First-principles data

compound  case  theory  single-atom spring constant k_max along the stiffest direction with all other atoms clamped [eV/Å²]  self-force constant along the middle principal axis with the rest of the lattice frozen [eV/Å²]  smallest eigenvalue of the on-site force-constant matrix with all other atoms held fixed [eV/Å²]
h-boron nitride  (v_N + C_B) complex, at the measured lattice, charge 0, Cs symmetry, atom: the defect's C, with 2 N as neighbours  r2SCAN meta-GGA  41.4  33.2  11.1